r2SCAN meta-GGA predicts that rock-salt rubidium bromide (Fm-3m, No. 225) (+3% biaxial strain parallel to (110)) has a calculated minimum vertical band gap of 4.521 eV. As measured, unstrained RbBr (rocksalt, Fm-3m) has a band gap of 7.4 eV.